DFT results

Ta3WMo2N4 (P4mm), neutral W-on-Mo antisite (14-fold site), 40-atom cell, from the pure elements by PBEsol (remark: doubtful) → E_form 0.3 eV
rhombohedral RuIrNi2Al4 (11-20) surface (R-3m), film thickness 4.1 Å by r2SCAN → mean nearest-neighbour distance 2.503 Å, extent of the slab's atomic coordinates along the surface normal 2.163 Å, shortest interatomic distance 2.496 Å
monoclinic Mg3Cd2Zn3O8 (Pm), aluminum atom occupying a zinc lattice site (site 3 of 3), 1/6 substitution by PBEsol → substitutional energy -3.4 eV
hexagonal ScFe6Sn6 (P6/mmm), bismuth atom occupying a tin lattice site (site 3 of 3), 1/18 substitution by SCAN+rVV10 (remark: doubtful: it includes the strain energy of another functional's geometry) → substitutional energy 0.7 eV
orthorhombic Zr2Hf4SeS (Amm2) by HSE06 → bulk modulus 129 GPa
trigonal Ru4Co7Ni (P3m1) by PBEsol → formation energy from the elements 0.1 eV/atom
hexagonal GdPdAl (10-10) surface, film thickness 6.2 Å by PBEsol → surface energy σ 1.4 J m-2
monoclinic RuAsP (P2/m), tin atom occupying an arsenic lattice site, 1/8 substitution by r2SCAN → calculated energy of the lowest unoccupied state relative to the highest occupied state 0.000 eV
hexagonal MgCu2In (P6_3/mmc), gold atom occupying a copper lattice site, 1/12 substitution by PBEsol → electronic density of states near the Fermi level (within about 0.4 eV) 0.280 states/eV per atom
cubic PoSe3 (Im-3m) by WC (remark: doubtful) → enthalpy of mixing ΔH_mix with respect to pure Pm-3m polonium and Pm-3m selenium 2.666 meV/atom
monoclinic Pb5S2SeTe2 (C2/m) by LDA → calculated bandgap energy 0.5 eV
hexagonal UCoSn (P-62m) by PBEsol → V/N 18 Å³/atom
rhombohedral RuNi2Cu (R3m) by r²SCAN+rVV10 → electronic density of states near the Fermi level (within about 0.2 eV) 1.091 states/eV per atom, average electron speed at the Fermi level 3.213 10⁵ m/s, spin polarisation near the Fermi level -23.21 %, largest local spin magnetic moment μ_spin 0.715 μB
monoclinic TiSi3O8 (P2/m) by r2SCAN → length of lattice vector a 4.285 Å, lattice parameter b 2.732 Å, lattice parameter c 8.651 Å, β angle of the conventional unit cell 90.11 degrees
Ag2SbF8 (C2/m), (001) surface, 8.8 Å film by PBEsol → surface energy σ 0.1 J m-2
tetragonal InGaAl2P4 (100) surface (I-42m), film thickness 5.6 Å by optB88-vdW → EA 4.2 eV